DFT results

crystal & space group & system & functional & remark & result \\
\hline
monoclinic HfO2 & P2_1/c, No. 14 & Ta-La pair (Ta_Hf–La_Hf), in its lowest form at each charge & DD-r2SCAN & its two charges lie on unlike sites or axes; not checked against measurements & transition level above valence band (+1/0) 1.04 eV; pressure coefficient of the transition level's height above the valence band (+1/0) 1 meV/GPa; pressure coefficient of the transition level's depth below the conduction band (+1/0) 7 meV/GPa \\
gaseous RhH(C2H4)(acac)(PH2) & - & acac: acetylacetonate & ωB97X-D3(BJ) & - & dipole moment 1.77 D \\
alpha-Al2O3 & R-3c & Hf on Al's site next to a vacancy of O, in its lowest form at each charge & DD-r2SCAN & not checked against measurements & relaxation volume (charge +1, Fermi level at the valence band top) 6.5 Å³; relaxation volume (charge +1, Fermi level at the conduction band bottom) 14.5 Å³; slope of the formation energy with tensile biaxial strain in the (001) plane (charge +1, Fermi level at the valence band top) -141 meV/%; slope of the formation energy with tensile strain under uniaxial stress along [100] (charge +1, Fermi level at the valence band top, minimum over orientations) -54 meV/%; slope of the formation energy with tensile strain under uniaxial stress along [100] (charge +1, Fermi level at the valence band top, maximum over orientations) -46 meV/% \\
slab model of the orthorhombic Pca21 HfO2 (111) surface (free-standing, 6 cation layers) & - & polar axis c, 1×2 cell, with 2 × (OH⁻ added on the positive face and H⁺ added on the negative face), doped with 1 Si for Hf per 90 Å² cell, dopants in the outermost cation layer at the polarization's negative face & one-shot HSE06 on r2SCAN+rVV10 orbitals and geometries & not checked against measurements; sensitive to the arrangement of H; the k-mesh can miss a band edge & ionisation energy (polarization's positive face) 7.20 eV; ionisation energy (polarization's negative face) 7.13 eV; electron affinity (polarization's positive face) 1.51 eV; electron affinity (polarization's negative face) 1.45 eV; calculated band gap (counting any surface states) 5.7 eV \\
bare Cu(100) & - & ordered monolayer of the alcohol C10H5F17O (R-OH → RO* + ½ H2, R = 1H,1H,2H,2H-perfluorodecyl), 2.63 molecules per nm², 1 per cell & r2SCAN+rVV10 on rev-vdW-DF2 geometries & not checked against measurements & reaction energy per molecule (from the uncoated surface and the gas, negative if favourable) -1.47 eV; work function of the uncoated surface 4.66 eV \\
m-WO3(001), initially bare, θ(HBr) = 5.5 nm⁻² & - & removal of one surface atom as WO2Br2(g), 1.08 nm² cell & HSE06//r2SCAN+rVV10 & not checked against measurements; an upper bound & removal energy (at the easiest site found, with any ligands taken from the surface) 2.84 eV \\
hafnium zirconium oxide HfZrO4 & P-1, No. 2 & F at an interstitial site (F_i), an ordered alloy & DFT (r2SCAN) & the guest may have taken a host atom's site & Bader charge of the F atom (defect charge +3) -0.79 e; Bader charge of the F atom (defect charge +2) -0.79 e \\
bare InAs(110) & - & band of the rock of CH3 bonded to Si (mixed with the antisymmetric Si-C stretch of CH3 bonded to Si; the 3rd highest in wavenumber of 3 such; 2 modes per cell) at the reacting site after the step SiMe3(NMe2) → SiMe3* + NMe2*, 1.6 nm² cell & rev-vdW-DF2 & the product may have lower forms & harmonic wavenumber (intensity-weighted mean) 683 cm-1 \\